WMo₂ReS₈ (Pmm2, No. 25) by rev-vdW-DF2 -> longest W bond length in the first coordination shell 2.413 Å
NbWO₄ (Cmmm, No. 65), +3.6% biaxial strain parallel to (001) by PBEsol -> longest W bond length in the first coordination shell 2.051 Å, strain perpendicular to the (001) plane -2.167 %
ordered Ta₀.₅Nb₀.₅W (P2/m, No. 10), +2% biaxial strain parallel to (001) by PBEsol -> longest W bond length in the first coordination shell 2.842 Å, strain perpendicular to the (001) plane -1.903 %
ordered W₀.₅Mo₀.₅Ni (Pmm2, No. 25), +0.8% biaxial strain parallel to (100) by PBEsol -> longest W bond length in the first coordination shell 2.730 Å, strain perpendicular to the (100) plane -0.598 %
ordered W₀.₂₅Mo₀.₇₅S₁.₂₅Se₀.₇₅ (Cm, No. 8), +1.6% biaxial strain parallel to (100) by PBE+D3(BJ) -> longest W bond length in the first coordination shell 2.542 Å, strain perpendicular to the (100) plane -0.558 %
WVO₄ (Pmma, No. 51), uniaxially strained by +0.5% along [100] by PBE -> longest W bond length in the first coordination shell 1.994 Å, mean lateral strain ε_lat -0.214 %
Li₂NiW₂O₈ (P1̄, No. 2), +1% biaxial strain parallel to (010) by PBE -> longest W bond length in the first coordination shell 2.293 Å, strain perpendicular to the (010) plane -0.672 %
TaWMo (Fmm2, No. 42), +1.5% biaxial strain parallel to (001) by PBE -> longest W bond length in the first coordination shell 2.842 Å, strain perpendicular to the (001) plane -1.349 %
ordered WS₁.₅Te₀.₅ (Imm2, No. 44), +2.4% biaxial strain parallel to (010) by PBE+D3(BJ) -> longest W bond length in the first coordination shell 2.725 Å, strain perpendicular to the (010) plane -0.875 %
ordered WS₁.₇₅Se₀.₂₅ (Pm, No. 6), -0.8% biaxial strain parallel to (001) by PBE+D3(BJ) -> longest W bond length in the first coordination shell 2.527 Å, strain perpendicular to the (001) plane 0.276 %
ordered W₀.₇₅Mo₀.₂₅SSe (Pmm2, No. 25) by PBE+D3(BJ) -> longest W bond length in the first coordination shell 2.523 Å
WO₂Cl₂ (Pmc2₁, No. 26) by rev-vdW-DF2 -> longest W bond length in the first coordination shell 1.799 Å
ordered WGe₀.₅Si₁.₅ (Amm2, No. 38) by PBEsol -> longest W bond length in the first coordination shell 2.696 Å
ordered W₀.₅Mo₀.₅GeSi (Cm, No. 8), +2% biaxial strain parallel to (001) by PBEsol -> longest W bond length in the first coordination shell 2.782 Å, strain perpendicular to the (001) plane -0.683 %
Ti₂WSi₂Ge₄ (C2, No. 5), uniaxially strained by +0.8% along [010] by r2SCAN -> longest W bond length in the first coordination shell 2.824 Å, mean lateral strain ε_lat -0.117 %
TiWO₅ (Pmn2₁, No. 31) by r2SCAN -> longest W bond length in the first coordination shell 2.109 Å
HfWO₅ (Pmn2₁, No. 31), +0.5% biaxial strain parallel to (010) by LDA -> longest W bond length in the first coordination shell 2.072 Å, strain perpendicular to the (010) plane -0.239 %
WTiO4 (Cmmm), +4.5% uniaxial strain along [100] by PBE -> longest W bond length in the first coordination shell 2.026 Å, mean lateral strain ε_lat -0.783 %
W₂Mo (Fmmm, No. 69) by r2SCAN -> longest W bond length in the first coordination shell 2.748 Å
TaW₃Mo₂ (Amm2, No. 38) by r2SCAN -> longest W bond length in the first coordination shell 3.211 Å
WCr₃O₁₂ (Pm, No. 6), +1.5% biaxial strain parallel to (001) by rVV10 -> longest W bond length in the first coordination shell 1.926 Å, strain perpendicular to the (001) plane -2.180 %
Nb₂TiWO₈ (Cm, No. 8), at a pressure of 6 GPa by r2SCAN (remark: doubtful: the cells may differ in a second way, such as a distortion that only some of them made, so their differences needn't come from the stated change) -> longest W bond length in the first coordination shell 2.240 Å, ΔV/V0 -5.612 %
ordered W₀.₂₅Mo₀.₇₅N (P2/m, No. 10), uniaxially strained by +1% along [010] by PBEsol -> longest W bond length in the first coordination shell 2.159 Å, mean lateral strain ε_lat -0.249 %
ordered W₀.₂₅Mo₀.₇₅O₃ (Pm, No. 6), -1.2% biaxial strain parallel to (001) by rVV10 -> longest W bond length in the first coordination shell 2.065 Å, strain perpendicular to the (001) plane 1.947 %